DFT results

Within WC, Zn₃PbS₄ (No. 221) (remark: doubtful: it includes the strain energy of another functional's geometry) is found to have an E_mix (ref. PbS and ZnS, both Fm3̄m) of 164.4 meV per atom.